LDA gives GaAl$_{2}$N$_{3}$ [C222] (under biaxial strain of +2% in the (100) plane) (remark: doubtful) a mean electron effective mass of 0.38 m_e.